Task: estimate the r²SCAN, with a whole hole result for HfNbFe3Rh (space group R3m) (element: Fe, hole: whole) (remark: may be 1 to 2 eV off in a magnet with no gap).
Answer: Fe K-edge energy at the first inflection point (full core hole) 7117.5 eV, full-core-hole first-peak position in Fe 1s XAS 7130.2 eV and photon energy of the most intense Fe 1s NEXAFS resonance with a full core hole 7130.2 eV